Calculated properties

crystal & symmetry & system & functional & remark & E$_{form}$ [eV atom⁻¹] \\
\hline
BiSnIn & P3m1, #156 & - & PET-OMAD-S (machine-learned potential) & - & 0.02 \\
PtRhCo8 & P4/m & 1 + 1 superlattice & r2SCAN & doubtful: it includes the strain energy of another functional's geometry & -0.02 \\